Computed values

crystal, symmetry, system, functional, electronic DOS in a window of about ±0.2 eV centered on the Fermi energy [states/eV per atom]
TiNbCN (11-20), R3m, 4.6 Å film, DFT (PBEsol), 0.462
Al3In, I4/mmm, "(100) surface, 6.3 Å film", DFT-LDA, 0.455